Simulation summary

MnInAlS₄ (Imma) by r²SCAN => elastic constant (C44) 50.4 GPa, elastic constant (C55) 46.2 GPa, elastic constant (C66) 25.5 GPa
ordered ZnSe₀.₂₅S₀.₇₅ (P4̄3m) by r²SCAN => elastic constant (C11) 102 GPa, elastic constant (C12) 60.8 GPa, elastic constant (C44) 47.5 GPa
NaFe3(PO4)3 (C2/c) by r²SCAN+U => elastic constant (C11) 216 GPa, elastic constant (C12) 50.0 GPa, elastic constant (C13) 82.1 GPa, elastic constant (C22) 179 GPa, elastic constant (C23) 68.0 GPa, elastic constant (C33) 216 GPa
Ca (Im-3m) by r²SCAN (remark: elastically unstable) => elastic constant (C11) 15.7 GPa, elastic constant (C12) 18.1 GPa, elastic constant (C44) 10.6 GPa
Ca₃Ni₃Si₂ (Pnma) by r²SCAN => elastic constant (C44) 25.6 GPa, elastic constant (C55) 48.0 GPa, elastic constant (C66) 44.2 GPa
TlZrPS₅ (P1̄) by r²SCAN+rVV10 => elastic constant (C11) 29.1 GPa, elastic constant (C12) 9.2 GPa, elastic constant (C13) 9.3 GPa, elastic constant (C22) 52.6 GPa, elastic constant (C23) 12.2 GPa, elastic constant (C33) 43.0 GPa
La2Ni3Zn (Fmmm) by r²SCAN => elastic constant (C11) 93.5 GPa, elastic constant (C12) 60.2 GPa, elastic constant (C13) 60.5 GPa, elastic constant (C22) 112 GPa, elastic constant (C23) 99.9 GPa, elastic constant (C33) 113 GPa
CoAuS2 (P2/c) by r²SCAN => elastic constant (C44) 56.4 GPa, elastic constant (C55) 32.6 GPa, elastic constant (C66) 40.3 GPa, elastic constant (C15) 18.9 GPa, elastic constant (C25) 5.5 GPa, elastic constant (C35) -10.1 GPa
Na₂PtO₂ (Immm) by r²SCAN => elastic constant (C44) 10.7 GPa, elastic constant (C55) 39.2 GPa, elastic constant (C66) 15.9 GPa
La2MgGa7 (P-4m2) by r²SCAN => elastic constant (C11) 93.4 GPa, elastic constant (C12) 53.7 GPa, elastic constant (C13) 59.7 GPa, elastic constant (C33) 94.3 GPa, elastic constant (C44) 36.1 GPa, elastic constant (C66) 43.5 GPa
VCoRuPt (Pmmm) by r²SCAN => elastic constant (C44) 188 GPa, elastic constant (C55) 178 GPa, elastic constant (C66) 171 GPa
ScHfNi2Ga4 (Amm2) by r²SCAN => elastic constant (C11) 208 GPa, elastic constant (C12) 124 GPa, elastic constant (C13) 74.3 GPa, elastic constant (C22) 246 GPa, elastic constant (C23) 63.8 GPa, elastic constant (C33) 255 GPa